First-principles data

* Tl4ZrTe4 in R-3: r2SCAN+rVV10 atomic volume 32.7 Å^3/atom
* LiY₇Cu₁₆O₃₂ in P1, #1: DFT-HSE06 atomic volume 10.7 Å^3/atom
* Cu₃Sc₂AlO₆ in C2/m, #12: DFT-r2SCAN atomic volume 11.7 Å^3/atom
* Li₂MgO₂ in P6₃/mmc, #194: r2SCAN+rVV10 atomic volume 9.3 Å^3/atom